We ran PET-OMAD-S (machine-learned potential) on Pb₂CGe [R3m, no. 160] (+3.6% shear strain between [0001] and [1-100]) and found that its E_strain is 2.135 meV/atom and its shear stress is 0.710 GPa.